Computed values

| Compound | System | Functional | Calculated width of the largest electronic gap close to EF [eV] | Calculated energy gap between occupied and unoccupied states [eV] | experiment |
|---|---|---|---|---|---|
| β-lead dioxide | H dopant on an O site (H_O), 1 in 16 | HSE06 | 0.744 | 0.000 | undoped PbO2 (β, P42/mnm): optical gap = 1.7 eV |